Calculated properties

Formula; Symmetry; System; Theory; Result
ScB9N; R-3m, No. 166; -; r2SCAN; "C11 496 GPa; C12 109 GPa; C13 112 GPa; C33 443 GPa; C44 158 GPa; C14 -44.9 GPa"
LaMgNi2; Pnma; -; r2SCAN; "energy width ΔE of the hyperbolic window 0.00 eV; mean imaginary dielectric constant ε₂ due to interband transitions at wavelengths of 800 to 2500 nm 41"
Y2Pd3Au2; C2/m; -; r2SCAN; mean imaginary dielectric constant ε₂ due to interband transitions at wavelengths of 800 to 2500 nm 29
GaIr2Mg2; P4/mbm, No. 127; -; r2SCAN; "Bader partial charge averaged over Mg sites 1.60 e; Bader partial charge averaged over Ir sites -1.78 e; Bader partial charge averaged over Ga sites 0.36 e"
In3Zr10Sb3; P-62m, No. 189; -; r2SCAN; ρλ along the worst axis 43.1 ×10⁻¹⁶ Ω m²
MnBi2S4; Fd-3m, No. 227; -; r2SCAN+rVV10; "B/G ratio 3.21; longitudinal speed of sound 4.01 km/s; v_t 1.88 km/s; average speed of sound 2.12 km/s; Debye characteristic temperature 215 K; minimum lattice thermal conductivity κ_min 0.50 W/mK"
Sn4PtNi3La2; P-4m2, No. 115; -; r2SCAN; formation enthalpy -0.67 eV/atom
SnTaRh2; I4/mmm, No. 139; -; r2SCAN; density of states at the Fermi level 0.66 per eV per atom
Sr5Si6; Cmmm, No. 65; -; r2SCAN; atomic volume 26.3 Å^3/atom
Sr3Li2; P4_2/mnm, No. 136; -; r2SCAN; ρλ along the worst axis 34.8 ×10⁻¹⁶ Ω m²
MnBi2CaO6; R3, No. 146; -; HSE06; magnitude of the largest Mn magnetic moment within atomic spheres 2.65 μ_B
NbO2 (niobium(IV) oxide); C2/m, No. 12; -; r2SCAN; "λ at the reflectance dip 690 nm; R at the reflectance dip 26 %"
C3H6N2O2S; P2_1/c, No. 14; -; r2SCAN+rVV10; formation enthalpy -0.48 eV/atom
TlAsBr3; C2/m, No. 12; -; r2SCAN+rVV10 shifted to the HSE06 gap; "long-wavelength refractive index 2.15; high-frequency dielectric constant 4.64; refractive index at a wavelength of 589 nm 2.30; zero-frequency electronic birefringence Δn(0) 0.281; Δn(589 nm) 0.362; Abbe coefficient 8.9"
GaRhNiLa; R3m, No. 160; -; r2SCAN; ρλ along the worst axis 23.7 ×10⁻¹⁶ Ω m²
RbHg2RuBr8; P-1; 99Ru Mössbauer spectrum; r2SCAN+rVV10; "Ru isomer shift relative to Ru metal -0.65 mm/s; eQV_zz(Ru) -1.38 mm/s; EFG tensor eigenvalue V_zz for Ru -17.8 ×10²¹ V/m²; Ru quadrupolar asymmetry parameter η_Q 0.23"
AuGdS2; R-3m, No. 166; -; r2SCAN+rVV10; Gd-projected spin moment magnitude from a calculation with spin-orbit coupling 6.93 μ_B
BeBaH4; P4_2/nmc, No. 137; -; r2SCAN; "n-type DOS effective mass 1.6 m0; effective conduction band density of states (300 K) 5e+19 cm⁻³; energy of the next conduction band above the lowest one 0.00 eV; m_h 1.2 m0; density-of-states mass m_d* for holes 3.4 m0; effective density of states in the valence band at 300 K 1.6e+20 cm⁻³"
C10H16CaCuO10; P-1, No. 2; -; r2SCAN+rVV10; "C11 31.7 GPa; C12 7.3 GPa; C13 14.2 GPa; C22 43.9 GPa; C23 21.7 GPa; C33 47.0 GPa"
Zn4AgIrLa2; Amm2, No. 38; -; r2SCAN; ρλ along the worst axis 25.4 ×10⁻¹⁶ Ω m²
U3CaP4; Cmmm, No. 65; -; r2SCAN; "λ at the reflectance dip 610 nm; R at the reflectance dip 32 %"
Cr2Pt9Ga; P4/mmm; -; r2SCAN; "Cr-3d N(E_F) per eV per Cr atom 1.49; Pt-5d N(E_F) per eV per Pt atom 1.00; Ga-4s N(E_F) per eV per Ga atom 0.043; Ga-4p N(E_F) per eV per Ga atom 0.075"
AgKFr2F6; Fm-3m, No. 225; -; r2SCAN; net spin moment 0.00 Bohr magnetons per atom
Y2Cu3Ga; Fmmm; -; r2SCAN; atomic volume 18.9 Å^3/atom
ordered Ta0.5Nb0.5C; R-3m, No. 166; -; r2SCAN; "Ta-5d N(E_F) per eV per Ta atom 0.37; Nb-4d N(E_F) per eV per Nb atom 0.58; C-2p N(E_F) per eV per C atom 0.15"
Zn2RhZr; Pmmn, No. 59; -; r2SCAN; "CIELAB lightness 79; a* (CIELAB colour) -1; CIELAB b* (+ yellow, − blue) 3; C* 3"
PaLaRa2O6; C2/m, No. 12; -; HSE06; theoretical bandgap 5.20 eV
C13H12N2O5; P-1; -; r2SCAN+rVV10; theoretical smallest valence-to-conduction band separation at the same k-point 1.57 eV
NbCuO3F; P-1, No. 2; -; HSE06; "magnitude of the largest Cu magnetic moment within atomic spheres 0.77 μ_B; magnitude of the largest O magnetic moment within atomic spheres 0.11 μ_B"
CuPtNi; I4mm, No. 107; -; r2SCAN; "electronic density of states N(E_F) with SO coupling 0.98 per eV per atom; atomization energy per atom with SOC 4.58 eV/atom"
Al9Cu4Sc11; Cmmm, No. 65; -; r2SCAN; formation enthalpy -0.46 eV/atom
La2YIn; P4/mmm; -; r2SCAN; "Bader partial charge averaged over La sites 0.49 e; Bader partial charge averaged over Y sites 0.95 e; Bader partial charge averaged over In sites -1.92 e"